{"formula": "wurtzite zinc oxide", "sg": "P63mc", "case": "nitrogen-nitrogen pair (N_O–N_O), charge -1, spin 1/2, about Cs symmetry, nucleus: Zn with 2 N at 1.95 to 1.96 Å and 2 O at 2.01 Å, 1.95 Å from the atom with the most spin", "xc": "DD-PBE0 on HSE06 geometries", "⁶⁷Zn quadrupolar coupling constant CQ [MHz]": 4.15, "site spin magnetisation (Voronoi-cell integration) [electrons]": 0.056}
{"formula": "IGZO", "sg": "P2/m", "case": "zinc-on-indium antisite (Zn_In), Ga and Zn ordered in rows, charge 0, spin 1/2, on the In site with 6 O at a mean 2.19 Å, about C2h symmetry, nucleus: Zn with 4 O at 1.97 to 2.00 Å, 2.0 Å from the atom with the most spin, mean of 4 alike", "xc": "r2SCAN on HSE06 geometries", "⁶⁷Zn quadrupolar coupling constant CQ [MHz]": 6.68, "site spin magnetisation (Voronoi-cell integration) [electrons]": 0.014}